Q: What does DFT-r2SCAN give for an O atom (bonded to 1 In and 3 Zn; 3.00 Å from the defect) at an O vacancy holding two H (charge 0; as two H on metals; the missing O was bonded to 1 Ga and 3 Zn; nearest metals Zn at 1.7 Å, Zn at 1.9 Å, Zn at 2.5 Å, Ga at 3.1 Å and In at 3.4 Å) in a-InGaZnO4 (remark: not checked against measurements; a learned potential made the glass; with the core hole its sign may differ)?
A: The initial-state O 1s binding-energy shift (relative to its element's mean in the defect-free film) is 0.22 eV and the initial-state O 1s binding-energy shift (relative to the same atom without the defect) is 0.14 eV.